First-principles data

Crystal  Symmetry  Functional  Volume [Å³/atom]
BaSnAs2  I-42d, tetragonal  r2SCAN+rVV10  31.1
Hf9Hg5C8  P-3m1, trigonal  r²SCAN  15.9
FeCoP  F-43m, cubic  r²SCAN  12.6
MgTiPt2  Fm-3m, cubic  r²SCAN  15.6